Computed values

[ωB97X-D3(BJ)] homogeneous gas reaction SiH₃CH₃ + OH → SiH₃CH₂ + H₂O (abstraction route): length of the reacting C–H bond in the first reactant = 1.10 angstrom, first-reactant Mayer bond order for the C–H bond that undergoes reaction = 0.94, Hirshfeld charge q_C in reactant 1 = -0.23 e
[ωB97X-D3(BJ)] reactant complex of the gas-phase abstraction Ni(dmap)2 + H → Ni(CH3N(CH3)CHCH(CH3)O)(dmap) + H2, doublet; dmap: 1-dimethylamino-2-propoxide: scissile C–H bond distance = 1.10 angstrom, Mayer bond order of the C–H bond broken in the reaction = 0.90, internuclear distance R(H–H) of the bond created by the reaction = 2.63 angstrom, Mayer bond index for the H-H bond formed by the reaction = 0.00
[ωB97X-D3(BJ)] reactant complex of the gas-phase abstraction Ru(C2H5)Cp(CO)2 + NH2 → Ru(C2H4)Cp(CO)2 + NH3, calculated as a doublet: scissile C–H bond distance = 1.10 angstrom, Mayer bond order of the C–H bond broken in the reaction = 0.97, separation of the nitrogen and hydrogen atoms between which the reaction forms a bond = 3.03 angstrom, Mayer bond order of the N–H bond formed in the reaction = 0.00
[ωB97X-D3(BJ)] transition state of the gas-phase abstraction Rh(acac)(cod) + OH → Rh(cyclo[CH2CH2CHCHCH2CHCHCH])(acac) + H2O, doublet path; acac: acetylacetonate, cod: 1,5-cyclooctadiene: length of the C-H bond being cleaved = 1.36 angstrom, breaking-bond C-H MBO = 0.54, length of the developing oxygen–hydrogen bond = 1.27 angstrom, Mayer bond order of the incipient O···H bond = 0.41
[ωB97X-D3(BJ)] transition state of the gas-phase abstraction Al(CH3CH(CH3)O)(CH3)2 + CH3 → Al(CH3CH(CH2)O)(CH3)2 + CH4, S = 1/2 pathway: length of the C-H bond being cleaved = 1.32 angstrom, breaking-bond C-H MBO = 0.54, length of the developing carbon–hydrogen bond = 1.38 angstrom, Mayer bond order of the incipient C···H bond = 0.52
[ωB97X-D3(BJ)] the gas-phase abstraction Ir(EtCp)(chd) + OH → Ir(cyclo[CH2CHCHCHCHCH])(EtCp) + H2O, chd: 1,3-cyclohexadiene: length of the reacting C–H bond in the first reactant = 1.11 angstrom, first-reactant Mayer bond order for the C–H bond that undergoes reaction = 0.93, Hirshfeld charge q_Ir in reactant 1 = 0.15 e, Hirshfeld atomic charge of the carbon at the reaction centre in the first reactant = -0.08 e
[ωB97X-D3(BJ)] product complex of the gas-phase reaction Si(CH3)2(N(CH3)2)2 + Si(O)(OSiH3)3 → Si(CH2)(CH3)(N(CH3)2)2 + Si(OH)(OSiH3)3, doublet; second reactant: a molecular model of a non-bridging oxygen, which is an Si-O radical; surface modeled: silica: scissile C–H bond distance = 3.22 angstrom, Mayer bond order of the C–H bond broken in the reaction = 0.00, separation of the oxygen and hydrogen atoms between which the reaction forms a bond = 1.00 angstrom, Mayer bond order of the O–H bond formed in the reaction = 0.85
[ωB97X-D3(BJ)] gas-phase abstraction Ru(EtCp)(dmpd) + CH3 → Ru(CH3C(CH2)CHC(CH2)CH2)(EtCp) + CH4, dmpd: 2,4-dimethylpentadienyl: length of the reacting C–H bond in the first reactant = 1.10 angstrom, first-reactant Mayer bond order for the C–H bond that undergoes reaction = 0.96, Hirshfeld charge q_Ru in reactant 1 = 0.34 e, Hirshfeld atomic charge of the carbon at the reaction centre in the first reactant = -0.11 e